[r2SCAN] rhombohedral Ca2Ag9Al8 in #166: net moment = 0.00 μB per atom
[r2SCAN] cubic IrPTe in #198: energy of formation = -0.58 eV per atom